At the rev-vdW-DF2 level, solid Tb(thd)3(C7H10N2) (C7H10N2 has SMILES CN(C)c1ccncc1) (P21 molecular crystal, primitive cell of 2 formula units) shows an average terbium–oxygen bond length of 2.302 angstrom, an average terbium–nitrogen bond length of 2.514 angstrom, a shortest intermolecular C···H distance of 2.68 angstrom, a closest approach of hydrogen atoms in different molecules of 2.13 angstrom, a closest approach of carbon atoms in different molecules of 3.39 angstrom and a shortest intermolecular Tb···C distance of 4.27 angstrom.